DFT results

Compound  Symmetry  System  Method  Remark  Result
TiSi2O6  Cc  -  MACE-MPA-0 (machine-learned potential)  -  formation energy -3.02 eV per atom
YbH<sub>2</sub>O<sub>2</sub>Cl  P2<sub>1</sub>/m  (010) slab, 7.0 Å thick film  DFT-HSE06  doubtful; 4f levels left out  electron affinity χ 2.13 eV
Ru<sub>2</sub>Ir<sub>9</sub>Co  P4/mmm  Rh-for-Co substitution (RhCo), substituted fraction x = 1/4  vdW-DF2  doubtful  total spin magnetic moment of the cell 1.117 μ_B; maximum atom-resolved spin moment 0.565 μ_B
Mg2Zn3SSe4  Imm2  (100) surface, 8.0 Å film  r²SCAN+D3(BJ)  -  valence band maximum below the vacuum level 6.16 eV
KTlCl<sub>4</sub>  I4<sub>1</sub>/a  (001) slab, 7.5 Å thick film  PBEsol+D3(BJ)  -  valence band maximum below the vacuum level 7.48 eV
ordered BTe<sub>0.25</sub>Se<sub>0.75</sub>S  P1  -  PET-MAD-S 1.6+D3(BJ) (machine-learned potential)  -  formation energy -0.28 eV per atom
Co21Ga2B6  Fm-3m  Ni substituting for Co (next to 2 B), 1 in 21  HISS  doubtful: the cells may be in different spin or electronic states, so their differences needn't come from the stated change  density of electronic states g(E) within roughly 0.4 eV on either side of the Fermi level 0.166 states/eV per atom; spin polarisation of the electronic states near the Fermi level -4.74 %; total spin magnetic moment of the cell 34.89 μ_B; maximum atom-resolved spin moment 2.097 μ_B
CaPbCu2As2F2  Imma  -  PET-MAD-S 1.6 (machine-learned potential)  -  B<sub>0</sub> 60 GPa